DFT results

PBEsol gives MgCoZn (P-4m2) an e-ph-limited resistivity at room temperature, minimised over current direction of 14.31 μΩ-cm, a mean spin polarization of the phonon-limited electrical conductivity of 76 %, a magnitude of the mean spin polarization P of the phonon-limited conductivity of 76 % and a maximum spin polarization of the phonon-limited current over all directions of 78 %.
r²SCAN+rVV10 predicts that BeSnSb2 (I-42d) has a ρ of 5.54 g/cm3, a decomposition energy ΔEd (compound minus competing phases) of -18 meV atom⁻¹ and an atomization energy per atom of 3.26 eV per atom.